When Li on In's site in InAl3P4 (space group P-43m) (an ordered alloy) is calculated with DFT (r2SCAN) (remark: the spin is unsure), the unpaired electron count at charge 0 is 2, the unpaired electron count at charge -1 is 1 and the unpaired electron count at charge -2 is 0.0.
We ran DFT (r2SCAN) on the point defect Hf_{Mg} in MgAl2O4 spinel (remark: the spin is unsure) and found that its unpaired electron count at charge -1 is 1 and its local magnetic moment on the Hf atom in charge state -1, within its PAW sphere is 0.34 μB.
We ran DFT (r2SCAN) on the point defect Ta_{Ga} in ordered Ga0.875Al0.125As (space group F-43m) (alloy with ordered site occupancy, 4a crystallographic site with 4 adjacent arsenic atoms, 2.46 Å away on average) (remark: the spin is unsure) and found that its unpaired electron count at charge +2 is 0.0, its unpaired electron count at charge +1 is 1, its unpaired electron count at charge 0 is 2, its local magnetic moment on the Ta atom in charge state +1, within its PAW sphere is 0.63 μB and its local magnetic moment on the Ta atom in charge state 0, within its PAW sphere is 1.15 μB.
We ran r2SCAN+rVV10 on the point defect F_{Se} in cristobalite-like GeSe2 (space group I-42d) and found that its unpaired electron count at charge -3 is 0.0.
When interstitial C in Mg3CdTe4 (space group P-43m) (an ordered alloy) is calculated with r2SCAN+rVV10 (remark: the spin is unsure; a lower state may be missing), the unpaired electron count at charge +3 is 1, the unpaired electron count at charge +2 is 0.0, the unpaired electron count at charge +1 is 1, the unpaired electron count at charge 0 is 2, the unpaired electron count at charge -1 is 1 and the unpaired electron count at charge -2 is 0.0.
We ran r2SCAN+rVV10 on the point defect F_{Sb} in ordered Ga0.5Al0.5Sb (space group P-4m2) (ordered phase of the alloy) and found that its unpaired electron count at charge +2 is 0.0, its unpaired electron count at charge 0 is 0.0, its unpaired electron count at charge -1 is 1 and its unpaired electron count at charge -2 is 0.0.
We ran DFT (r2SCAN) on Bi on P's site in zinc-blende AlP (space group F-43m) and found that its unpaired electron count at charge +1 is 1 and its unpaired electron count at charge 0 is 0.0.
We ran DFT (r2SCAN) on the point defect Pb_{Zn} in ordered Mg0.125Zn0.875Se (space group F-43m) (ordered alloy, Wyckoff position 4b, coordinated by 4 Se at an average distance of 2.47 Å) and found that its unpaired electron count at charge +2 is 0.0, its unpaired electron count at charge +1 is 1, its unpaired electron count at charge 0 is 0.0 and its local magnetic moment on the Pb atom in charge state +1, within its PAW sphere is 0.10 μB.
When the point defect Pd_{Y} in trigonal YOF is calculated with DFT (r2SCAN) (remark: the spin is unsure), the unpaired electron count at charge +1 is 2, the unpaired electron count at charge 0 is 1, the unpaired electron count at charge -1 is 0.0, the unpaired electron count at charge -2 is 1, the unpaired electron count at charge -3 is 0.0 and the local magnetic moment on the Pd atom in charge state +1, within its PAW sphere is 0.95 μB.
When Si on Se's site in MgZnSe2 (space group P-4m2) (an ordered alloy) is calculated with r2SCAN+rVV10 (remark: the spin is unsure), the unpaired electron count at charge +2 is 0.0 and the unpaired electron count at charge -1 is 1.
When interstitial Pt in BN (space group F-43m) is calculated with DFT (r2SCAN) (remark: the spin is unsure; a lower state may be missing; the guest may have taken a host atom's site), the unpaired electron count at charge +1 is 1, the unpaired electron count at charge 0 is 0.0, the unpaired electron count at charge -1 is 1, the local magnetic moment on the Pt atom in charge state +1, within its PAW sphere is 0.17 μB and the local magnetic moment on the Pt atom in charge state -1, within its PAW sphere is 0.47 μB.
We ran DFT (r2SCAN) on the point defect Pt_{i} in ordered Hf0.5Zr0.5O2 (space group P21) (ordered phase of the alloy) (remark: the spin is unsure; a lower state may be missing; the guest may have taken a host atom's site) and found that its unpaired electron count at charge -2 is 0.0, its unpaired electron count at charge -3 is 1 and its local magnetic moment on the Pt atom in charge state -3, within its PAW sphere is 0.12 μB.
We ran DFT (r2SCAN) on the point defect Pb_{Y} in YAG (Y3Al5O12) (space group Ia-3d) and found that its unpaired electron count at charge +1 is 0.0, its unpaired electron count at charge 0 is 1 and its unpaired electron count at charge -1 is 0.0.
When W on In's site in InAlP2 (space group P-4m2) is calculated with DFT (r2SCAN) (remark: the spin is unsure), the unpaired electron count at charge +2 is 1, the unpaired electron count at charge +1 is 2, the local magnetic moment on the W atom in charge state +2, within its PAW sphere is 0.86 μB and the local magnetic moment on the W atom in charge state +1, within its PAW sphere is 1.50 μB.
We ran DFT (r2SCAN) on interstitial Ar in ferroelectric LiNbO3 (space group R3c) (remark: the spin is unsure; a lower state may be missing; the guest may have taken a host atom's site) and found that its unpaired electron count at charge +4 is 0.0, its unpaired electron count at charge +3 is 1, its unpaired electron count at charge +2 is 0.0, its unpaired electron count at charge 0 is 0.0 and its local magnetic moment on the Ar atom in charge state +3, within its PAW sphere is 0.00 μB.
We ran DFT (r2SCAN) on the point defect Li_{Al} in ordered In0.25Al0.75As (space group P-43m) (ordered phase of the alloy) (remark: the spin is unsure) and found that its unpaired electron count at charge 0 is 2, its unpaired electron count at charge -1 is 1, its unpaired electron count at charge -2 is 0.0 and its local magnetic moment on the Li atom in charge state 0, within its PAW sphere is 0.03 μB.
We ran DFT (r2SCAN) on a Br substitutional on As in CuAu-ordered Ga₀.₅Al₀.₅As (atomically ordered alloy) and found that its unpaired electron count at charge +2 is 0.0, its unpaired electron count at charge +1 is 1, its unpaired electron count at charge 0 is 0.0 and its local magnetic moment on the Br atom in charge state +1, within its PAW sphere is 0.00 μB.
We ran DFT (r2SCAN) on Rh on Zr's site in ZrO2 (space group Pca21) (remark: the spin is unsure) and found that its unpaired electron count at charge -5 is 0.0.
We ran DFT (r2SCAN) on the point defect Rh_{Al} in ordered Ga0.75Al0.25P (space group P-43m) (ordered phase of the alloy) (remark: the spin is unsure; a lower state may be missing) and found that its unpaired electron count at charge +1 is 1 and its local magnetic moment on the Rh atom in charge state +1, within its PAW sphere is 0.36 μB.
When the point defect I_{Te} in 2H-MoTe2 is calculated with r2SCAN+rVV10, the unpaired electron count at charge +1 is 0.0, the unpaired electron count at charge 0 is 1 and the local magnetic moment on the I atom in charge state 0, within its PAW sphere is 0.01 μB.
When the point defect Mg_{Al} in ordered AlSb0.75As0.25 (space group P-43m) (ordered phase of the alloy) is calculated with r2SCAN+rVV10, the unpaired electron count at charge 0 is 1, the unpaired electron count at charge -1 is 0.0 and the local magnetic moment on the Mg atom in charge state 0, within its PAW sphere is 0.01 μB.
When the point defect Bi_{Cd} in zinc-blende CdS (space group F-43m) is calculated with DFT (r2SCAN), the unpaired electron count at charge +1 is 0.0 and the unpaired electron count at charge 0 is 1.
We ran r2SCAN+rVV10 on the point defect Mn_{i} in As2Se3 (space group C2/m) (remark: a lower state may be missing) and found that its unpaired electron count at charge +2 is 5, its unpaired electron count at charge -1 is 4, its local magnetic moment on the Mn atom in charge state +2, within its PAW sphere is 4.31 μB and its local magnetic moment on the Mn atom in charge state -1, within its PAW sphere is 3.88 μB.
We ran DFT (r2SCAN) on the point defect Rh_{B} in cubic BAs (remark: the spin is unsure) and found that its unpaired electron count at charge +2 is 0.0, its unpaired electron count at charge +1 is 1, its unpaired electron count at charge 0 is 0.0, its unpaired electron count at charge -1 is 1 and its local magnetic moment on the Rh atom in charge state -1, within its PAW sphere is 0.34 μB.
When the point defect Li_{i} in ordered Sc0.125Al0.875N (space group Cm) (ordered phase of the alloy) is calculated with DFT (r2SCAN) (remark: a lower state may be missing), the unpaired electron count at charge +1 is 0.0 and the unpaired electron count at charge 0 is 1.